{"formula": "gaseous AsH2(OtBu)", "case": "name: (tert-butoxy)arsine", "xc": "ωB97M-V//ωB97X-D3(BJ)", "remark": "not checked against measurements; the ion is at best metastable", "ionization energy (adiabatic) [eV]": 8.72, "EA_adiab [eV]": -0.28, "vertical detachment energy of the anion [eV]": 1.25}
{"formula": "gaseous AgCl", "case": "name: silver monochloride", "xc": "r2SCAN-D4//ωB97X-D3(BJ)", "remark": "not checked against measurements", "ionization energy (adiabatic) [eV]": 9.96, "EA_vert [eV]": 1.58, "EA_adiab [eV]": 1.66, "vertical detachment energy of the anion [eV]": 1.80}
{"formula": "gaseous FeO2", "case": "name: iron dioxide", "xc": "B2GP-PLYP-D3(BJ)//ωB97X-D3(BJ)", "remark": "not checked against measurements; a ground state's spin is unsure; lacks the spin-orbit correction", "adiabatic IE with rearrangement upon ionization [eV]": 9.73}
{"formula": "gaseous PtO", "case": "name: platinum monoxide", "xc": "PBE0-D3(BJ)//ωB97X-D3(BJ)", "ionization energy (adiabatic) [eV]": 9.79}
{"formula": "gaseous NiF(acac)", "case": "name: (acetylacetonato)fluoronickel", "xc": "PBE0-D3(BJ)//ωB97X-D3(BJ)", "remark": "not checked against measurements; a ground state's spin is unsure", "ionization energy (adiabatic) [eV]": 8.78}
{"formula": "gaseous GeBr2", "case": "name: dibromogermylene", "xc": "B2GP-PLYP-D3(BJ)//ωB97X-D3(BJ)", "remark": "not checked against measurements", "ionization energy (adiabatic) [eV]": 9.58, "EA_vert [eV]": 1.33, "EA_adiab [eV]": 1.60, "vertical detachment energy of the anion [eV]": 1.76}
{"formula": "gaseous GeH2I2", "case": "name: diiodogermane", "xc": "r2SCAN-D4//ωB97X-D3(BJ)", "remark": "not checked against measurements", "adiabatic IE with rearrangement upon ionization [eV]": 9.04, "EA_adiab [eV]": 1.74}
{"formula": "gaseous PH2(CF3)", "case": "name: (trifluoromethyl)phosphine", "xc": "PBE0-D3(BJ)//ωB97X-D3(BJ)", "remark": "not checked against measurements", "ionization energy (adiabatic) [eV]": 10.07}
{"formula": "gaseous ZrO2", "case": "name: zirconium dioxide", "xc": "B2GP-PLYP-D3(BJ)//ωB97X-D3(BJ)", "remark": "this method's mean absolute error is over its lab check's limit", "ionization energy (adiabatic) [eV]": 9.17}
{"formula": "gaseous GeCl3(OEt)", "case": "name: trichloro(ethoxy)germane", "xc": "PBE0-D3(BJ)//ωB97X-D3(BJ)", "remark": "not checked against measurements; the ion is at best metastable", "ionization energy (adiabatic) [eV]": 9.91}
{"formula": "gaseous SiH2(CH2tBu)", "case": "name: dihydrido(neopentyl)silicon", "xc": "ωB97M-V//ωB97X-D3(BJ)", "remark": "not checked against measurements", "ionization energy (adiabatic) [eV]": 6.60}
{"formula": "gaseous InCl(OEt)", "case": "name: chloro(ethoxo)indium", "xc": "B2GP-PLYP-D3(BJ)//ωB97X-D3(BJ)", "remark": "not checked against measurements; the ion is at best metastable", "ionization energy (adiabatic) [eV]": 7.55}
{"formula": "gaseous CFClBrI", "case": "name: bromochlorofluoroiodomethane", "xc": "r2SCAN-D4//ωB97X-D3(BJ)", "ionization energy (adiabatic) [eV]": 9.49}
{"formula": "gaseous ReO2F", "case": "name: fluorodioxorhenium", "xc": "B2GP-PLYP-D3(BJ)//ωB97X-D3(BJ)", "remark": "not checked against measurements", "ionization energy (adiabatic) [eV]": 10.19, "EA_vert [eV]": 1.67, "EA_adiab [eV]": 2.04, "vertical detachment energy of the anion [eV]": 2.42}
{"formula": "gaseous RuO2(OH)2", "case": "name: dihydroxodioxoruthenium", "xc": "ωB97M-V//ωB97X-D3(BJ)", "remark": "not checked against measurements", "ionization energy (adiabatic) [eV]": 10.28, "EA_adiab [eV]": 2.71}
{"formula": "gaseous Fe(CO)5", "case": "name: pentacarbonyliron", "xc": "ωB97M-V//ωB97X-D3(BJ)", "remark": "far from the other functionals; the double hybrid and the other functionals disagree; may be wrong, to judge by measurements", "ionization energy (adiabatic) [eV]": 7.30}